Calculated properties

Calculations on KSeO2F [P21/m] (+0.8% uniaxial strain along [100]) with OFR2 yield a ΔE vs. the undeformed cell of 0.108 meV/atom and a uniaxial normal stress (compression negative) of 0.338 GPa.
Calculations on GaAl2PAs2 [Imm2] with PET-OMAD-S (machine-learned potential) yield a maximum zone-centre vibrational frequency of the computational cell of 417.6 cm⁻¹.
With SevenNet-0 (machine-learned potential), we obtain for Al3BSb3As [#38] a polycrystalline longitudinal elastic wave velocity vl of 4.610 km/s, a transverse wave speed cT in a polycrystalline solid of 2.240 km/s and a Debye temperature from elastic wave velocities of 256.5 K.
Calculations on ScNiRhSi2 [#119] with SevenNet-l3i5 (machine-learned potential) yield a cell volume per atom of 14.8 Å^3/atom.